Simulation summary

a-InGaZnO (In:Ga:Zn = 3:1:2), O atom (neighbours Zn at 2.04 Å (which has 5 O), In at 2.10 Å (5 O), In at 2.18 Å (5 O), In at 2.28 Å (5 O); 2.36 Å from the defect) at an O vacancy (charge +2; the missing O was bonded to 4 In; nearest metals In at 2.3 Å, In at 2.4 Å, In at 2.5 Å, In at 2.6 Å and Ga at 3.5 Å) | r2SCAN with half a core hole (remark: such values missed their lab check; a learned potential made the glass) | shift of the onset of the O K-edge absorption (relative to the same atom without the defect) -0.37 eV | shift of the centroid of the O K-edge absorption (relative to the same atom without the defect) -0.25 eV
normal Si–Si bond plus one extra Cl atom near the interface of SiO2 with Si0.75Ge0.25(001) pseudomorphically strained to Si, 1.6 Å into the Si0.75Ge0.25 from interface 1 | HISS (remark: one site in one model; shallow levels aren't counted; the passivant doesn't stay bonded at the defect; the defect moves or rebonds away from this site; its depth differs with its charge) | stable charge with the Fermi level at the VBM of Si0.75Ge0.25 1 e | stable charge with the Fermi level at the CBM of Si0.75Ge0.25 -1 e
quartz (silica) (#154), K interstitial adjacent to an Al-for-Si substitution, charge +1, spin 1/2, about C1 symmetry, nucleus: O with 1 Si at 1.67 Å and 1 Al at 1.79 Å, with the most spin | HSE06 (remark: HSE06, which gave the structure, may spread the hole too far) | net p spin on the atom (in its PAW sphere) 0.482 electrons
zinc-blende SiGe (F-43m), Re on Si's site, an ordered alloy, charge +1, spin 1, about Td symmetry, nucleus: Si with 4 Ge at 2.40 Å, 7.85 Å from the atom with the most spin, mean of 12 alike | HSE06 (remark: a mean over unlike nuclei or directions; the isotropic part lacks core polarization) | principal ²⁹Si hyperfine value (smallest in size) -0.36 MHz | principal ²⁹Si hyperfine value (middle in size) -0.55 MHz | principal ²⁹Si hyperfine value (largest in size) -0.68 MHz
one N atom on free-standing graphene with a divacancy rebuilt as three pentagons and three heptagons | rev-vdW-DF2 on r2SCAN+rVV10 geometries (remark: barely checked against measurements) | binding energy (at its deepest site, against the free atom, positive if bound) 3.92 eV | energy relative to ½ N2 (at its deepest site) 1.19 eV | energy relative to an adatom on the pristine sheet (at its deepest site) -3.14 eV
a-InGaZnO (In:Ga:Zn = 1:2:1), O atom (bonded to 3 Ga; 2.92 Å from the defect) at an O vacancy holding one H (charge +1; as H on metal; the missing O was bonded to 1 In and 2 Ga; nearest metals Ga at 1.9 Å, In at 2.1 Å, Ga at 2.4 Å, Zn at 2.8 Å and In at 3.6 Å) | LAK on r2SCAN geometries (remark: such values missed their lab check; a learned potential made the glass) | quadrupole coupling C_Q of ¹⁷O 5.00 MHz
reaction SiH3CH3* → CH3* + SiH3* on Si-terminated TaSi2(10-12) precovered with 7.9 CH3 per nm², 1.53 nm² cell | RPBE//rev-vdW-DF2 (remark: the surface itself rearranges; the layer rearranges into a higher form than its reference, and a lower one may exist; the layer has a lower arrangement that the search missed; the barrier may be too high, as the path starts above the reactants' lowest state; counts from the reactant's rearranged layer; the top may be too high, as its layer is in a higher form than the reactant's; further bonds break past the saddle) | reverse activation barrier from the separately adsorbed products 1.72 eV
calcium-doped Hf0.5Zr0.5O2, antipolar orthorhombic phase (Pbca), 6.25% of cation sites doped, 3.12% of oxygen sites vacant as compensation, clamped to the polar phase's (001) plane at +2% biaxial strain, in its own lowest orientation, one quasi-random Hf15Zr15Ca2O62 cell | r2SCAN+rVV10 | volume per cation site 34.14 Å³ | mean in-plane stress (positive if tensile) 5.4 GPa
an O vacancy near the interface of amorphous HfO2 on monolayer WSe2, 2.5 Å into the amorphous HfO2 from interface 1, at a site bonded to 3 Hf | HSE06+D3(BJ) (remark: one site in one model; one charge is only metastable; the defect moves or rebonds away from this site; a lower structure may be missing; this method missed its lab check) | transition level above valence band of monolayer WSe2 (+2/+1) 2.28 eV | transition level below conduction band of monolayer WSe2 (+2/+1) -0.53 eV | transition level above valence band of amorphous HfO2 (+2/+1) 4.64 eV | transition level below conduction band of amorphous HfO2 (+2/+1) 0.92 eV | transition level above valence band of monolayer WSe2 (+2/0) 1.91 eV | transition level below conduction band of monolayer WSe2 (+2/0) -0.17 eV
Si cluster model SiH(SiH3)(OH)-H undergoing Si-H oxidation by H2O2 in water, 3 further explicit waters, etchant at 1 mol/L, multistep oxidation | DLPNO-CCSD(T)/CBS//B3LYP-D4 plus ωB97M-V/SMD solvation (remark: this method missed its lab check) | Gibbs energy of the reactant complex relative to the separated reactants (25 °C) 28.0 kJ/mol | Gibbs energy of the intermediate relative to the separated reactants (adduct, 25 °C) 84.4 kJ/mol | Gibbs energy of the second transition state relative to the separated reactants (H-O forms, Si-H breaks, O-O breaks and H transfer, 25 °C) 123.9 kJ/mol | Gibbs energy of the product complex relative to the separated reactants (25 °C) -432.3 kJ/mol
4H-SiC(0001), with one OH on each top Si atom, ordered monolayer of the silanetriol C6H7F9O3Si (O-H* + R-Si(OH)3 → O-Si(OH)2R* + H2O, R = 1H,1H,2H,2H-perfluorohexyl), 3.05 molecules per nm², 1 per cell | BEEF-vdW on rev-vdW-DF2 geometries (remark: this kind of calculation missed its lab check; on the hexagonally stacked one of this polytype's two terraces; such changes were mostly too negative; the silanes aren't cross-linked; the uncoated slab has two close forms, which differ in work function) | change in work function on coating (the step in the vacuum level, with no band bending) 0.35 eV
diamond cubic Si (Fd-3m), S on Si's site next to interstitial O, in its lowest form at each charge | r2SCAN | lowest principal value of the elastic dipole (positive if it expands the crystal) (charge 0) -7.0 eV | middle principal value of the elastic dipole (positive if it expands the crystal) (charge 0) 2.1 eV | highest principal value of the elastic dipole (positive if it expands the crystal) (charge 0) 12.9 eV
fluorinated anatase TiO2(101), with 10.3 F per nm², reaction Ti(NMe2)2* + 2 F* → Ti vacancy + TiF2(NMe2)2(g) at a top Ti atom (originally bonded to 4 O and 2 F), 1.16 nm² cell | r2SCAN+rVV10 (remark: not checked against measurements; a state may be metastable) | desorption energy of the etch product 3.91 eV
the aqueous cleavage of the Si-H bond of Si(OSiH3)2(SiH3)-H (a cluster model of silicon's native oxide) by NH2O⁻, 3 further explicit waters, etchant at 1 mol/L, associative path | LC-ωPBE-D3(BJ)/SMD//B3LYP-D4 (remark: this method missed its lab check) | Gibbs energy barrier at 25 °C (largest rise from the reactants or any minimum reached first) 49.2 kJ/mol | log10 of the Eyring rate per bond in s⁻¹ (25 °C, 1 mol/L of etchant) 4.2
a-InGaZnO4 with interstitial H, 168-atom sample no. 4, Fermi level at the conduction band minimum, against ½H2 | HSE06 (relaxed in HSE06) (remark: a learned potential made the glass; the activation energy is too high, to judge by measurements) | lowest formation energy plus long-range migration barrier (charge +1) 0.39 eV
splitting of surface-bound NiCl2 into surface-bound NiCl and Cl on the Ni/Si-terminated (111) face of NiSi already carrying 3.5 N(CH3)2 adsorbates per square nanometer, 1.16 nm² cell | harmonic transition-state theory on optB88-vdW//rev-vdW-DF2 (remark: the same calculation in rev-vdW-DF2 missed its lab check on clean surfaces' barriers; the layer rearranges into a higher form than its reference, and a lower one may exist; it may split as it lands) | log10 of the forward rate constant in s⁻¹ (200 °C) 7.7 | log10 of the forward rate constant in s⁻¹ (300 °C) 8.6 | log10 of the forward rate constant in s⁻¹ (400 °C) 9.1
a-InGaZnO (In:Ga:Zn = 1:4:1), O atom (neighbours Ga at 1.84 Å (which has 4 O), Ga at 1.89 Å (4 O), Ga at 2.15 Å (3 O); 3.27 Å from the defect) at an O vacancy holding one H (charge -1; as H on metal; the missing O was bonded to 1 In and 2 Ga; nearest metals In at 1.7 Å, Ga at 1.9 Å, Ga at 1.9 Å, Ga at 3.2 Å and Ga at 3.6 Å) | r2SCAN ΔSCF (remark: not checked against measurements; a learned potential made the glass; metals trap two of the electrons, and in HSE06 such forms are almost never as stable as charge +1; without the cell's charged background, about 0.2 eV higher per unit of positive charge) | core-level O 1s binding-energy shift (relative to its element's mean in the defect-free film) 0.01 eV
polar orthorhombic (Pca21) ZrO2 with Sn on 6.25% of the cation sites, (111) film at -2% biaxial strain, one quasi-random Zr30Sn2O64 cell, single domain, axis 1 the long one and 3 along the polarization as counted from fluorite | r2SCAN+rVV10 (remark: not checked against measurements) | elastic constant C11 413 GPa | elastic constant C22 395 GPa | elastic constant C33 366 GPa | elastic constant C23 129 GPa | elastic constant C13 124 GPa | elastic constant C12 172 GPa
Aurivillius-phase strontium bismuth tantalate (#36), Ir-for-Sr substitution | HSE06 (remark: a further charge may be stable) | highest stable charge 3 e | lowest stable charge -1 e
4H-SiC(1-100) with an overlayer of SiO2, O atom (bonded to 1 C at 1.34 Å and 1 Si at 1.64 Å with an angle of 139°; bonded to the added C; 1.3 Å into the amorphous SiO2 from the interface) at interstitial C (charge -1; spin moment 1 μB; 1.2 Å into the amorphous SiO2 from the interface) in a stack | PBEsol ΔSCF on HSE06 geometries (remark: atoms' shifts narrowly missed their lab check; one small model of the interface; the mean of any spin-split line) | core-level O 1s binding-energy shift (relative to the mean line inside the amorphous SiO2 without the defect) -0.72 eV
S-covered Au(100) at a coverage of 5.9 S atoms/nm², starting from the clean surface, 1.34 nm² cell | r2SCAN+rVV10 (remark: a rebuilt layer, which a real surface needn't reach; from a provisional projection) | mean S-Au ICOHP (added S bonded to 3 Au) -2.76 eV | mean S-Au bond order ICOBI (added S bonded to 3 Au) 0.46
the reaction Co(EtCp)* + H* → Co* + EtCpH* on Co/Si-terminated CoSi2(110), EtCpH: 1-ethylcyclopentadiene | optB88-vdW//rev-vdW-DF2 (remark: the same calculation in rev-vdW-DF2 missed its lab check) | activation barrier from the separately adsorbed reactants 1.02 eV
BN (F-43m), N on B's site, charge -1, spin 1/2, about Cs symmetry, nucleus: N with 1 N at 1.43 Å and 3 B at 1.54 to 1.61 Å, 2.87 Å from the atom with the most spin, mean of 2 alike | HSE06 | isotropic ¹⁴N hyperfine coupling a 4.63 MHz | axial ¹⁴N hyperfine coupling b (A∥ = a + 2b) 2.98 MHz | quadrupole coupling eQVzz/h of ¹⁴N 3.76 MHz | field-gradient asymmetry η 0.11 | net spin on the atom (in its Voronoi cell) 0.040 electrons | net s spin on the atom (in its PAW sphere) 0.002 electrons
amorphous InGaO_x (In/Ga = 1/1), Ga atom (bonded to 5 O; 3.27 Å from the defect) at an O vacancy (charge +2; the missing O was bonded to 3 In and 1 Ga; nearest metals In at 2.0 Å, In at 2.1 Å, Ga at 2.3 Å, In at 2.5 Å and Ga at 3.3 Å) | LAK on r2SCAN geometries (remark: such values missed their lab check; a learned potential made the glass) | quadrupole coupling C_Q of ⁷¹Ga -12.4 MHz